First-principles data

With r2SCAN, we obtain for antimony replacing cadmium (SbCd) in cadmium telluride (CdTe) (net spin moment: 0 μB for charge +1, 1 μB for charge 0) (remark: this method missed its lab check) a transition level above valence band (+1/0) of 1.11 eV and a transition level below conduction band (+1/0) of 0.07 eV.